{"compound": "hydrogen interstitial close to the amorphous Al2O3/amorphous InGa3Zn2O8 interface", "system": "host a-InGa3Zn2O8, depth from interface 1: 0.6 Å, bonded neighbors: 1 O at q = +1, 1 Ga and 1 Zn at q = -1", "method": "r2SCAN", "remark": "one site in one model; a metastable level in HSE06; the glass itself may hold the carrier; the H stays a proton, with its electrons on the stack's own atoms; not converged with the cell's size; its depth differs with its charge; the same calculation in HSE06 missed its lab check", "(0/-1) charge transition level above the VBM of amorphous InGa3Zn2O8 [eV]": 1.40}